1. TaSi2 (tantalum disilicide) (space group No. 180), freestanding [10-10]-oriented nanowire, 0.58 nm in diameter,, 15 atoms per unit cell, composition Ta5Si10: r2SCAN meta-GGA (remark: not checked against measurements; partly reconstructed from the ideal cut) E − E_bulk per atom at 0 K 1.307 eV atom⁻¹, excess energy per unit nominal surface area at 0 K 2.09 J/m^2
2. intermetallic Al3Ir (space group No. 194), freestanding [10-10]-oriented nanowire, 0.79 nm in diameter,, 24 atoms per unit cell, composition Al18Ir6: r2SCAN meta-GGA (remark: not checked against measurements) E − E_bulk per atom at 0 K 0.882 eV atom⁻¹, excess energy per unit nominal surface area at 0 K 1.84 J/m^2
3. Pt2Al3 (space group P-3m1), free-standing 2.08 nm thick (0001) film, 20 atomic layers, both faces Al-terminated and cut 0.97 Å above the next Pt layer: r2SCAN meta-GGA (remark: not checked against measurements) E − E_bulk per atom at 0 K 0.155 eV atom⁻¹, excess energy per unit nominal surface area at 0 K 1.62 J/m^2
4. intermetallic Cu2Al3 (space group No. 164), freestanding [10-10]-oriented nanowire, 0.62 nm in diameter,, 15 atoms per unit cell, composition Al9Cu6: RPBE on rescaled r²SCAN geometries (remark: not checked against measurements; run without spin, though it may be magnetic) E − E_bulk per atom at 0 K 0.712 eV atom⁻¹, excess energy per unit nominal surface area at 0 K 1.18 J/m^2